{"formula": "In2RhMg2", "sg": "I4_1/amd, tetragonal", "xc": "r2SCAN", "formation energy per atom [eV atom⁻¹]": -0.28}